First-principles data

rhombohedral BiAlO3 [R3c], +1.6% biaxial strain in the (11-20) plane by r²SCAN => energy relative to the unstrained cell 4.672 meV/atom, mean in-plane stress, positive in tension 4.071 GPa